Calculated properties

* amorphous Sn56Si30Al14 oxide: r2SCAN+rVV10 (remark: a learned potential made the glass) ρ 4.84 g/cm3
* (SiO2)0.817(P2O5)0.124(Al2O3)0.059 glass: r2SCAN+rVV10 (remark: a learned potential made the glass; this method failed its lab check; its conductivities tend to be low) κ_AF at 100 K 0.452 W m⁻¹ K⁻¹, κ_AF at 150 K 0.626 W m⁻¹ K⁻¹, κ_AF at 200 K 0.747 W m⁻¹ K⁻¹, κ_AF at 250 K 0.835 W m⁻¹ K⁻¹, κ_AF at 400 K 0.993 W m⁻¹ K⁻¹, κ_AF at 500 K 1.05 W m⁻¹ K⁻¹